Calculated properties

DFT-LDA run on NaHTe [P21/m, No. 11] finished: frequency of the lowest Γ-point optical mode (negative values denote imaginary frequencies) = -178.6 cm⁻¹
r²SCAN run on TaCo6Cu [P4/mmm], +3% uniaxial strain along [001] finished: net magnetic moment μ = 0.9 μB per atom